compound & system & theory & remark & result \\
\hline
gas-phase GeH$_{2}$Br fragmenting into GeHBr and atomic hydrogen & - & r2SCAN-D4//ωB97X-D3(BJ) & not checked against measurements & bond cleavage energy at 0 K 2.04 eV \\
the gas-phase dissociation Sb(vinyl)Cl2⁺ → Sb(vinyl)Cl⁺ + Cl & - & ωB97M-V//ωB97X-D3(BJ) & not checked against measurements & dissociation energy (T = 0 K) 1.85 eV \\
monocation [Ag(NH$_{3}$)$_{4}$]⁺ in water solution & tetrahedral, singlet & B3LYP-D4/C-PCM with 12 explicit outer waters & a species often fell apart among outer waters & average Ag–N(NH₃) bond distance 2.385 Å; H-bond count with outer waters (solute as donor) 4; number of hydrogen bonds accepted from outer-sphere water molecules 0.00 \\
ReS$_{2}$⁻(g) → ReS(g) + S⁻(g) & - & ωB97M-V//ωB97X-D3(BJ) & not checked against measurements; a ground state's spin is unsure & dissociation energy (T = 0 K) 5.66 eV \\